Simulation summary

## tungsten at the coincidence-lattice interface of rhodium (111) with the tantalum-terminated (0001) face of WC-type TaN, solute coverage 1 atom per 1.00 nm², 16:13 coincidence cell, 13.9° rotation, TaN strained 1.5% and 1.5%
r²SCAN results
remark: not checked against measurements; an idealized interface, with no sites tried inside the TaN; the host has moments that may be an artifact; the conductor would break within itself first
free-surface segregation energy of a solute from a substitutional site in bulk Rh to the Rh fracture surface (negative if bound): -0.31 eV